Computed values

* Ca2CuTeO6 (space group #14): r²SCAN shifted to the HSE06 gap direct absorption onset at α = 1 μm⁻¹ 3.29 eV, calculated onset–gap separation (E_onset − E_gap) 0.14 eV, direct absorption onset at α = 10 μm⁻¹ 4.61 eV, α_dir(589 nm) 0.00 per μm, maximum theoretical PV efficiency for a 0.5-micrometer-thick absorber (direct absorption only) 2.3 %